We ran rev-vdW-DF2 on Ir(MeCp)(cod) adsorbed on Ir(111) precovered with 5.6 CO per nm² (1.61 nm² cell, cod: 1,5-cyclooctadiene) and found that its shortest bond from adsorbate C to surface Ir is 2.31 Å, its longest Ir-C bond length within the adsorbate is 2.43 Å and its longest C-C bond length within the adsorbate is 1.54 Å.